Compound  Symmetry  Case  Method  Remark  Result
Ba<sub>4</sub>SeTe<sub>3</sub>  #221  -  r²SCAN+D3(BJ)  -  static dielectric constant 13.3
BaMg<sub>2</sub>S<sub>2</sub>Se  #71  -1.5% uniaxial strain along [001]  HISS  -  calculated band gap 3.08 eV
potassium copper carbide (KCuC<sub>2</sub>)  #123  -  MACE-MPA-0 (machine-learned potential)  -  lowest optical phonon at the zone centre (negative if imaginary) 49.15 cm⁻¹
zinc hafnium oxide (Zn<sub>2</sub>HfO<sub>4</sub>)  #65  -  MACE-MPA-0 (machine-learned potential)  -  shear modulus (Hill average) 50.63 GPa; Young's modulus (Hill average) 137.2 GPa; Poisson's ratio (Hill average) 0.355; longitudinal speed of sound in a polycrystal 5.589 km/s; transverse speed of sound in a polycrystal 2.647 km/s; elastic Debye temperature 384.6 K
lithium yttrium lutetium arsenide (Li<sub>6</sub>YLuAs<sub>4</sub>)  #12  -  HSE06  -  calculated band gap 0.65 eV
AlAs<sub>2</sub>Ga<sub>2</sub>InN<sub>2</sub>  #6  -  optB88-vdW  -  density of states within about 0.4 eV of the Fermi level 0.032 states/eV per atom
MgGa2Se2Te2  C2  -  BEEF-vdW  -  bulk modulus 29 GPa
Ag<sub>2</sub>GaGeInO<sub>6</sub>  #5  -  optB86b-vdW  -  calculated band gap 0.85 eV
Ge<sub>3</sub>Si<sub>7</sub>  #160  +1.5% biaxial strain in the (0001) plane  AM05  -  energy relative to the unstrained cell 5.764 meV/atom; mean in-plane stress, positive in tension 2.889 GPa
titanium niobium oxide (TiNbO<sub>4</sub>)  #119  -2% uniaxial strain along [001]  PBEsol  without LO-TO splitting  highest zone-center phonon frequency 591 cm⁻¹
C<sub>2</sub>N<sub>2</sub>S<sub>2</sub>Sn  #2  -  rVV10  without LO-TO splitting  highest zone-center phonon frequency 2072 cm⁻¹
RhS<sub>2</sub>Te  #12  +2.4% biaxial strain in the (001) plane  HISS  -  density of states within about 0.2 eV of the Fermi level 0.260 states/eV per atom; mean Fermi velocity 6.864 10⁵ m/s; energy relative to the unstrained cell 14.67 meV/atom; mean in-plane stress, positive in tension 4.552 GPa